First-principles data

r²SCAN gives polar orthorhombic (Pca21) ZrO2 with Ce on 6.25% of the cation sites ((001) film at +2% biaxial strain, one quasi-random Zr30Ce2O64 cell, uniform polarization reversal through the tetragonal structure) (remark: not checked against measurements; the tetragonal structure is no minimum here, so the path may pass by others) a relative energy of the reversed state (initial state = 0, dopants not redistributed) of 2.7 meV per formula unit and a half the switched polarization along c of 40.0 μC/cm².
r2SCAN+rVV10 gives polar orthorhombic (Pca21) Hf0.5Zr0.5O2 with Sn on 6.25% of the cation sites ((111) film at +2% biaxial strain, one quasi-random Hf15Zr15Sn2O64 cell, uniform polarization reversal with oxygen crossing the cation planes, through Pbcm) a mean anion displacement between the two polarization states, relative to the cations of 0.774 Å and a path-averaged dynamical charge of the anion of -2.05 e.
r²SCAN gives an O atom (bonded to 1 Ga and 2 Zn; 3.39 Å from the defect) at interstitial H (charge +1; as a hydroxyl; nearest metals Ga at 2.4 Å, Zn at 2.6 Å, Ga at 3.2 Å, Zn at 3.4 Å and Zn at 3.6 Å) in amorphous Ga-Zn oxide (Ga:Zn = 1:1) (remark: such values missed their lab check; a learned potential made the glass; includes a lasting rearrangement of the glass) a ¹⁷O quadrupolar coupling constant C_Q of 3.96 MHz and a quadrupole asymmetry parameter η of 0.85.
LAK + Landauer transport gives W at the grain boundary of a Σ3 (112)[1-10] symmetric tilt bicrystal of fcc Rh (substituting for Rh, 1.41 solute atoms per nm²) (remark: the same calculation in r2SCAN missed its lab check on pure metals' clean boundaries; the solute hardly binds there; the solute's site lies off the boundary plane; may not be converged) a ΔRA relative to the clean boundary of 0.047 fΩ m², a resistance-area product of 0.395 fΩ m², a mean electron reflectance of 47.9 % and a Landauer conductance per unit area of 1.214 ×10¹⁵ S/m².